Simulation summary

gaseous C6H5Cl⁺, doublet, cation of: chlorobenzene by ωB97X-D3(BJ) -> length of the C–Cl bond 1.662 Å, shortest distance between two bonded carbon atoms 1.363 Å, maximum carbon-carbon bond distance 1.429 Å, length of the C–H bond 1.083 Å